DFT results

| Formula | Symmetry | System | Method | Remark | Result |
|---|---|---|---|---|---|
| B₃Si | Imma, orthorhombic | Sn_Si center (site 2 of 2), 1 out of 8 | PET-OMAD-S (machine-learned potential) | - | substitution energy E_sub 0.95 eV |
| Cu₄Cd₃SnBi₄ | P4̄3m, cubic | - | HSE12 | - | calculated band gap 0.00 eV |
| Cu₂Ge | P4/nmm, tetragonal | - | r2SCAN+SOC | - | N(E) within ~0.2 eV of EF 0.333 states/eV per atom |
| FeCo₄ | R3̄m, rhombohedral | - | optB88-vdW | - | N(E) within ~0.2 eV of EF 1.149 states/eV per atom; spin polarization near the Fermi level -74.24 %; largest local magnetic moment (spin contribution) 2.595 μ_B |
| Ti8Nb2CrSb5 | C2 | - | r2SCAN meta-GGA | - | lattice constant a 11.74 Å; length of lattice vector b 10.47 Å; length of lattice vector c 5.311 Å |
| lanthanum yttrium oxide (LaYO₃) | P6/mmm, hexagonal | S_O center, 1 out of 18 | HSE06 hybrid DFT | - | calculated largest Eg near the Fermi energy 3.015 eV; calculated E_gap (HOMO-LUMO) 3.015 eV |
| Hg₃Zn₃S₂Se₄ | P3m1, trigonal | neutral Hg_Zn center (site 3 of 3), 48-atom host supercell | r2SCAN meta-GGA | - | calculated E_gap (HOMO-LUMO) 0.124 eV |
| Ni5Ga4Al | P4/mmm | (110) surface, 6.1 Å film | r2SCAN meta-GGA | - | E_surf 1.33 J m-2 |
| CdZn2S3 | Cm | neutral Zn vacancy (site 4 of 4), 36-atom cell, from the pure elements | r2SCAN meta-GGA | - | energy of formation 4.49 eV |
| Sr₂SnSb₂ | P4/mbm, tetragonal | neutral Hᵢ center, 30-atom host supercell | HSE06 hybrid DFT | - | N(E) within ~0.4 eV of EF 0.426 states/eV per atom |
| BaCoSeSO8 | Cm | - | HSE06 hybrid DFT | - | magnetic moment 0.25 Bohr magnetons per atom |
| CsZnCd₃PAs₂ | Fmmm, orthorhombic | - | r2SCAN meta-GGA | - | CBM effective mass 0.22 m_0 |
| Cs₄Ga₂H₈ClF | I4/mmm, tetragonal | - | PET-MAD-S 1.6+D3(BJ) (machine-learned potential) | - | volume 23.6 Å³/atom |
| PdAgF₄(001) surface | P2₁/c, monoclinic | film 11.2 angstroms in thickness | HLE17 | - | calculated band gap 0.28 eV |
| BaSn₂O₃(001) surface | Imma, orthorhombic | film 10.3 angstroms in thickness | r2SCAN meta-GGA | - | calculated band gap 1.36 eV |
| TlCuBiCl6 | C2 | - | GAM | doubtful: it includes the strain energy of another functional's geometry | ΔEf -0.89 eV/atom |